{"formula": "interstitial hydrogen in amorphous In2O3", "xc": "DFT-HSE06", "remark": "a learned potential made the glass; not checked against measurements; in r2SCAN it would probably ionise first at some sites; a larger cell would probably lower r2SCAN's barrier at some sites", "site-to-site standard deviation of the lowest H hopping barrier, metal-to-metal hops, q = -1 [eV]": 0.35}
{"formula": "interstitial O in amorphous In-Zn oxide (In:Zn = 1:2)", "xc": "DFT-r2SCAN", "remark": "a learned potential made the glass; not checked against measurements; it may sooner change its charge at most sites; a lower hop is often missed", "standard deviation over sites of the lowest single-hop barrier (charge 0, the O-O bond passes to another pair of O) [eV]": 0.21}
{"formula": "single H trapped at an O vacancy in amorphous In–Ti–O with an In:Ti cation ratio of 5:1", "xc": "DD-PBE0", "remark": "a learned potential made the glass; not checked against measurements; in r2SCAN it would probably ionise first at some sites", "standard deviation over sites of the lowest single-hop barrier, charge +1, from H on metal to a hydroxyl [eV]": 0.46, "site-to-site standard deviation of the lowest H hopping barrier, metal-to-metal hops, q = +1 [eV]": 0.70}
{"formula": "H_i in a-In-Sn-O (In:Sn = 9:1)", "xc": "HISS", "remark": "a learned potential made the glass; not checked against measurements; in r2SCAN it would probably ionise first at some sites; a larger cell would probably lower r2SCAN's barrier at some sites", "site-to-site standard deviation of the lowest H hopping barrier, metal-to-metal hops, q = -1 [eV]": 0.32}
{"formula": "interstitial Cl in amorphous In-Ga-Zn oxide (In:Ga:Zn = 1:2:1)", "xc": "HISS", "remark": "a learned potential made the glass; not checked against measurements; a lower hop is often missed; one hop doesn't show how mobile it is", "σ over sites of the minimum single-hop migration barrier, Cl at q = -1 [eV]": 1.02}